HSE06-D3(BJ)//r²SCAN+rVV10 gives MoCl5 adsorbed on a full inhibitor layer of trimethoxy(phenyl)silane (bound by SiPh(OMe)3 + H* → SiC8H11O2* + CH4O; 2.1 per nm²) on amorphous SiO2 with 4.1 OH per nm² (1.45 nm² cell) (remark: not checked against measurements; one patch of a glass that a learned potential made; the slab has a lower form) a molecular adsorption energy (negative if bound) of -0.81 eV. r²SCAN-D4//PBE0-D3(BJ) predicts that the gas-phase reaction Sc(OtBu)3 + H2O → Sc(OH)(OtBu)2 + tBuOH (remark: not checked against measurements) has a reaction enthalpy at 298 K of 10.4 kJ/mol. r2SCAN gives an O vacancy (charge +1; the missing O was bonded to 2 In and 1 Ga; nearest metals Ga at 1.8 Å, In at 2.0 Å, In at 2.9 Å, In at 3.3 Å and Zn at 3.3 Å) in a-In–Ga–Zn–O with cation ratio In:Ga:Zn = 3:1:1 (remark: not checked against measurements; a learned potential made the glass; this form is never the stable one in HSE06) a standard deviation of the whole ESR pattern from In, Ga and H hyperfine splittings of 209.7 mT, a standard deviation of the whole ESR pattern from In, Ga and H hyperfine splittings (without the nucleus that adds most) of 47.1 mT and a participation ratio of the spin (as a share of a cell of about 170 atoms) of 0.057. r²SCAN-D4/SMD//B3LYP-D4 gives the bond-cleaving attack of F⁻ in water on the Hf–N bond of Hf(OH)3-NHHf(OH)3 (a model cluster for an oxidized Hf nitride surface) (3 further explicit waters, etchant at 1 mol/L, a path on which the metal first binds the new group) (remark: this method missed its lab check; the metal has fewer neighbors than in many solids, so may react far more easily than its film; the metal may hold too few waters; ωB97M-V's barriers on metals are below measured ones; forms with a further bridge, which can be much lower, were left out) a Gibbs energy barrier at 25 °C (largest rise from the reactants or any minimum reached first) of 78.3 kJ/mol and a log10 of the Eyring rate per bond in s⁻¹ (25 °C, 1 mol/L of etchant) of -0.9. optB88-vdW//rev-vdW-DF2 gives the Al(CH3)3Br* + TiBr3* ⟶ Al(CH3)2Br* + Ti(CH3)Br3* step at the Al-terminated γ-TiAl (110) slab (remark: this method puts whole depositions too far uphill) a reaction energy (each species adsorbed separately) of -0.69 eV. B2GP-PLYP-D3(BJ)//ωB97X-D3(BJ) predicts that the gas-phase dissociation AlMe(OAc) → AlMe + OAc (remark: not checked against measurements) has a bond dissociation energy at 0 K of 4.19 eV. r2SCAN predicts that the complex formed by P at the N position and a N vacancy in rock-salt zirconium nitride (in the lowest form on its migration path) (remark: not checked against measurements) has a relaxation volume of 12.1 Å³. RPBE//rev-vdW-DF2 predicts that surface decomposition of SiHF* to SiF* + H* on the Si termination of tetragonal-phase MoSi2(112) (remark: the surface itself rearranges) has an activation barrier from the adsorbed reactant of 0.70 eV.